Simulation summary

Q: What does DD-RSH-CAM give for a cobalt substitutional on barium (Co_Ba) in tetragonal barium metatitanate (remark: further charges may be stable; By its imaginary polar vibration the perfect crystal would distort at 0 K, and these numbers are for the undistorted form)?
A: The (3+/+) charge transition level above the VBM is 0.69 eV, the (3+/+) charge transition level below the CBM is 3.65 eV, the (+/0) charge transition level above the VBM is 1.17 eV and the (+/0) charge transition level below the CBM is 3.17 eV.

Task: estimate the DD-RSH-CAM result for a selenium vacancy (V_Se) in SnGa2Se4 (space group Cccm) (at fractional coordinates (0.23, 0.92, 0), position 8l) (remark: further charges may be stable; The perfect crystal gains by a distortion that a defect or a carrier set off in another calculation, so it is probably unstable at 0 K, and these numbers are for the undistorted form).
Answer: (2+/0) charge transition level above the VBM 1.05 eV and (2+/0) charge transition level below the CBM 1.06 eV